When the MoNbAs₂ (101̄0) surface (space group P3̄m1, No. 164) (film 14.4 angstroms in thickness) is calculated with DFT (PBEsol), the average nearest-neighbor distance is 2.516 angstrom, the z_max − z_min of the slab's atomic positions is 13.60 angstrom and the minimum nearest-neighbour distance is 2.400 angstrom. We ran DFT (PBE) on the SnSi₂C₃ (1 0 0) surface (space group Imm2, No. 44) (film 8.1 angstroms in thickness) and found that its average nearest-neighbor distance is 1.893 angstrom, its z_max − z_min of the slab's atomic positions is 6.682 angstrom and its minimum nearest-neighbour distance is 1.782 angstrom. When the ThRhSi₃ (1 0 0) surface (space group I4mm, No. 107) (film 4.2 angstroms in thickness) is calculated with r2SCAN meta-GGA, the average nearest-neighbor distance is 2.541 angstrom, the z_max − z_min of the slab's atomic positions is 2.341 angstrom and the minimum nearest-neighbour distance is 2.365 angstrom. When the ordered CdS₀.₂Te₀.₈ (112̄0) surface (space group R3m, No. 160) (film 9.2 angstroms in thickness) is calculated with DFT (PBE), the average nearest-neighbor distance is 2.731 angstrom, the z_max − z_min of the slab's atomic positions is 7.608 angstrom and the minimum nearest-neighbour distance is 2.506 angstrom. We ran DFT (PBEsol) on the NbMoN₂ (112̄0) surface (space group P6̄m2, No. 187) (film 7.3 angstroms in thickness) and found that its average nearest-neighbor distance is 2.078 angstrom, its z_max − z_min of the slab's atomic positions is 5.837 angstrom and its minimum nearest-neighbour distance is 2.016 angstrom. When the PtNiAl₂ (1 1 0) surface (space group P4/mmm, No. 123) (film 10.5 angstroms in thickness) is calculated with DFT (PBEsol), the average nearest-neighbor distance is 2.492 angstrom, the z_max − z_min of the slab's atomic positions is 8.544 angstrom and the minimum nearest-neighbour distance is 2.391 angstrom. We ran DFT (PBE) on the 3R-CuInO₂ (112̄0) surface (film 10.1 angstroms in thickness) and found that its average nearest-neighbor distance is 1.920 angstrom, its z_max − z_min of the slab's atomic positions is 8.413 angstrom and its minimum nearest-neighbour distance is 1.827 angstrom. When the (11-20) surface of HfZr (space group P-6m2) (9.7 Å film) is calculated with DFT (PBE), the average nearest-neighbor distance is 3.044 angstrom, the z_max − z_min of the slab's atomic positions is 7.790 angstrom and the minimum nearest-neighbour distance is 3.010 angstrom.